DFT results

* variant 2 of the Ru (11-24) GB: LDA (CP2K, unrelaxed, basis: double-ζ polarised, grid ry: 600, mesh ang: 28, reach ang: 12, transmission mesh ang: 130) specific resistance 0.731 fΩ m²
* C for Ge in plane 2 (site 5, with 3 Ge and 1 Si as neighbours) at a contact of amorphous Ti0.50(Si,Ge)0.50 on Si0.5Ge0.5, wide sample 9: r2SCAN (VASP, relaxed) segregation energy relative to the bulk 0.37 eV, change in n-type Schottky barrier height 0.026 eV, dopant-induced volume change -14.4 Å³
* Σ = 9 (114) CSL boundary in tungsten (second configuration) doped with Cl interstitially at site 2 and substitutionally at the spacious host site: r2SCAN (VASP, on a learned potential's structure, cutoff ev: 450, mesh ang: 32, semicore: True) grain boundary segregation energy per defect -2.65 eV
* Σ11(332) tungsten grain boundary co-doped with interstitial oxygen (site 2) and interstitial phosphorus (site 3): LDA (CP2K, on a learned potential's structure) specific resistance 1.734 fΩ m²
* C-doped W Σ3(112) grain boundary (interstitial site 1): r2SCAN grain boundary segregation energy per defect -1.82 eV, EGB -1.53 J m-2, excess volume Vex 0.446 Å
* Σ5(210) iridium grain boundary with phosphorus occupying interstitial position 1: HSE06 (VASP, on a learned potential's structure, coarse mesh) grain boundary segregation energy per defect -2.65 eV
* silicon contacted by amorphous Ni0.50Si0.50 (sample 4) with Sn in place of Si at site 3 of plane 3 (4 neighboring Si atoms): r2SCAN (VASP, unrelaxed, k points: 4, spin orbit: False) segregation energy relative to the bulk -0.16 eV, change in n-type Schottky barrier height -0.012 eV
* insertion of BF into the H3Sn–OH bond: CCSD(T) at the basis limit insertion activation energy ΔE‡ 21.36 kJ mol⁻¹, reaction energy E_rxn -305.63 kJ mol⁻¹
* oxygen diffusion via O–Si⁴⁺–O around site 1 of amorphous SiO2 model A (Si–O–Si bond angles of 119° and 138°): HSE06 (VASP, on relaxed structures) migration barrier 1.51 eV
* Ge-site As impurity in the amorphous overlayer of Ti0.33(Si,Ge)0.67/Si0.5Ge0.5 contact sample #2 (site #5, neighbors Ti ×5, Ge ×1, Si ×1): a tunnelling model on HSE06+SOC decimal logarithm of the specific contact resistivity in ohm cm² -8.47
* Σ13(320) boundary in copper decorated with oxygen at interstitial void 3: LDA (SIESTA, on a learned potential's structure, single-ζ) specific resistance 0.712 fΩ m²
* insertion reaction of Al(OH) with the H3Si-F bond: CCSD(T) at the basis limit binding energy Eb of the complex 10.35 kJ mol⁻¹, insertion activation energy ΔE‡ 65.34 kJ mol⁻¹, reaction energy E_rxn -130.01 kJ mol⁻¹